First-principles data

Within SCAN+rVV10, WC-type vanadium mononitride is found to have an electronic DOS in a window of about ±0.4 eV centered on the Fermi energy of 0.190 states/eV per atom.
Ta3C2S [P63/mmc] (on the lattice of Ta3B2S) was studied in HSE, where its electronic DOS in a window of about ±0.4 eV centered on the Fermi energy equals 0.352 states/eV per atom.
Ba2IrNiO6 [Fm-3m, No. 225] was studied in DFT-LDA, where its electronic DOS in a window of about ±0.4 eV centered on the Fermi energy equals 0.987 states/eV per atom, its highest spin moment of any atom equals 0.000 μB and its spin polarization around the Fermi energy equals -9.76 %.
Within GGA-PBEsol, LaFe2C2 [Fmmm, No. 69] is found to have an electronic DOS in a window of about ±0.4 eV centered on the Fermi energy of 0.721 states/eV per atom.
Within HSE, La2CdO2 [Fmmm, No. 69] is found to have an electronic DOS in a window of about ±0.4 eV centered on the Fermi energy of 0.426 states/eV per atom.
Ti4RuPtSi4 [C2/m, No. 12] was studied in r²SCAN, where its electronic DOS in a window of about ±0.4 eV centered on the Fermi energy equals 0.683 states/eV per atom, its highest Γ-point phonon frequency of the simulation cell equals 510.1 1/cm and its mixing energy relative to Ti2RuSi2 and Ti2PtSi2 in the Immm structure equals 4.300 meV per atom.
FeRh5 [P2/m, No. 10] was studied in GGA-PBEsol, where its electronic DOS in a window of about ±0.4 eV centered on the Fermi energy equals 1.273 states/eV per atom, its spin polarization around the Fermi energy equals 19.58 %, its highest Γ-point phonon frequency of the simulation cell equals 269.2 1/cm and its highest spin moment of any atom equals 2.754 μB.
NiPt2Au9 [C2/m, No. 12] (-1.5% biaxial strain in the (001) plane) was studied in r²SCAN+SOC, where its electronic DOS in a window of about ±0.4 eV centered on the Fermi energy equals 0.498 states/eV per atom.